DFT results

Q: What does r2SCAN+rVV10 give for N substituting for S (site 2 of 3) in a sheet of Sn5S6Se4 (1 in 12)?
A: The net spin magnetisation per cell is 1 μ_B and the maximum local spin moment is 0.763 μ_B.

Q: What does SevenNet-l3i5 (machine-learned potential) give for LaO₆PbSb (P312)?
A: The atomic volume is 15.3 Å³ per atom.

Measurements on Pt0.5Ni0.5 (alloy, disordered fcc, Fm-3m) find a band gap of 0 eV (a metal, no gap).
Task: estimate the HISS result for NiPt (C2/m).
Answer: calculated bandgap energy 0.00 eV

Task: estimate the HISS result for the (010) surface of In5P2Sb3 (Immm) (11.5 Å film).
Answer: calculated bandgap energy 0.00 eV

Q: What does PBEsol give for a (110)-oriented AsFrK₂ surface (Fm3̄m) (film thickness 5.9 Å) (remark: doubtful: the gap is so narrow that the bands may be crossed or inverted)?
A: The calculated bandgap energy is 0.03 eV.

Task: estimate the TPSS result for Ag₂Pt₄S₅Se (Cm) (remark: doubtful: it includes the strain energy of another functional's geometry).
Answer: ΔH_mix relative to Pt₂AgSe₃ (P3̄m1) and Pt₂AgS₃ (P3̄m1) 3.008 meV/atom

Q: What does HSE06 give for a (100)-oriented BCaCo₂P surface (I4mm) (film thickness 5.4 Å)?
A: The E_vac − E_F is 4.11 eV.

Q: What does HSE06 give for CuNi₂Ti (Pmmn)?
A: The density of states N(E) averaged over approximately E_F ± 0.2 eV is 0.363 states/eV per atom.

Q: What does r2SCAN+D3(BJ)-ATM+SOC give for Si substituting for Bi in SrZnBiF (P4/nmm) (1 in 8)?
A: The substitution energy is 0.16 eV.

Q: What does PBEsol give for a (100)-oriented HfO₄W surface (P4/nmm) (film thickness 7.1 Å) (remark: doubtful: the cells may differ in a second way, such as a distortion that only some of them made, so their differences needn't come from the stated change)?
A: The density of states N(E) averaged over approximately E_F ± 0.2 eV is 0.290 states/eV per atom.

Q: What does r²SCAN give for a (010)-oriented IrNi₅Zn₆ surface (Cmmm) (film thickness 12.2 Å)?
A: The average distance from each atom to its closest neighbor is 2.454 angstrom, the height difference between the highest and lowest nuclei in the film is 10.53 angstrom and the shortest nearest-neighbor distance is 2.414 angstrom.

Q: What does PBEsol give for barium-site bismuth (10-fold site) in Ba₃O₅Si (I4/mcm) (substitution level 1/12) (remark: doubtful: differences from other cells or methods may come from unequal k-meshes, smearings or other settings)?
A: The maximum local spin moment is 0.138 μ_B.

Task: estimate the DD-r2SCANH result for oxygen-site chlorine (site 1 of 2) in Mg₂NbO₆Sc (R3) (substitution level 1/24).
Answer: calculated widest DOS gap near the Fermi level E_F 3.466 eV, calculated E_LUMO − E_HOMO 2.802 eV, net spin magnetisation per cell 1 μ_B and maximum local spin moment 0.509 μ_B

Task: estimate the HSE06 result for a (110)-oriented Hf₂Mg₂Ti surface (I4/mmm) (film thickness 8.5 Å).
Answer: calculated bandgap energy 0.00 eV

Q: What does PBEsol give for a (101̄0)-oriented BaNb₂O₈Zr surface (P3̄m1) (film thickness 5.1 Å)?
A: The ionization energy is 6.34 eV.

Experimentally, SV (phase not stated) has a formation enthalpy of -188 kJ/mol (298 K).
Task: estimate the SCAN result for MnP-type SV (remark: doubtful: it includes the strain energy of another functional's geometry).
Answer: enthalpy of formation -1.03 eV atom⁻¹

Task: estimate the PBEsol result for Mg substituting for Ag in Au5Ag (Cmmm) (1 in 6).
Answer: density of states N(E) averaged over approximately E_F ± 0.4 eV 0.269 states/eV per atom

Q: What does PBEsol give for Ga₈Mg₂Pd (P4/mmm)?
A: The density of states N(E) averaged over approximately E_F ± 0.4 eV is 0.358 states/eV per atom.

When Ba3O8V2 (R-3m) is measured, the optical gap is 4.0 eV (rhombohedral, fundamental absorption boundary, optical absorption).
Task: estimate the HSE06 result for gurimite (Ba₃O₈V₂).
Answer: calculated widest DOS gap near the Fermi level E_F 5.494 eV and calculated E_LUMO − E_HOMO 5.494 eV

Task: estimate the HSE06 result for neutral interstitial oxygen in Mn₂O₃Ra (C2/m) (36-atom cell, chemical potentials of the pure elements).
Answer: formation energy -0.71 eV

Q: What does BEEF-vdW give for strontium-site barium in CuIn₃Sr (I4mm) (substitution level 1/5)?
A: The substitution energy is -0.22 eV.

Q: What does r2SCAN+D3(BJ) give for a thin (112̄0)-oriented layer of ordered Mg₀.₅Hg₀.₅I (~8 Å thick, indexed on the ordered crystal's axes, outermost I replaced by Br)?
A: The electron affinity χ is 2.93 eV.

Q: What does MS1 give for a (110)-oriented Al₂NiTi surface (P4/mmm) (film thickness 10.0 Å)?
A: The density of states N(E) averaged over approximately E_F ± 0.2 eV is 0.723 states/eV per atom.

Q: What does r²SCAN give for cobalt-site iron in CoGaGe (Pnma) (substitution level 1/8)?
A: The density of states N(E) averaged over approximately E_F ± 0.4 eV is 0.544 states/eV per atom.